Computed values

According to CCSD(T) with measured sublimation enthalpies, the reaction 2 Zn(C2H5)2(g) + WO2Cl2(g) → W(s) + 2 Zn(C2H5)Cl(g) + C2H4(g) + 2 CO(g) + 3 H2(g) has a change in enthalpy on reaction, ΔH, at 298 K of 2.12 eV.